DFT results

We ran SevenNet-0 (machine-learned potential) on Ga2AsSb [R3m, No. 160] and found that its volume per atom is 26.8 Å³ per atom.